| Formula | System | Functional | Remark | Solution energy E$_{sol}$ at the lowest-energy site (gas-phase reference, negative = bound, median over 5 simulation cells) [eV] |
|---|---|---|---|---|
| MgSiO$_{3}$ in non-crystalline form | one triplet O2 molecule | r2SCAN on r2SCAN+rVV10 geometries | not checked against measurements; a learned potential made the glass; the search can miss sites where the gas takes an electron or reacts | 0.29 |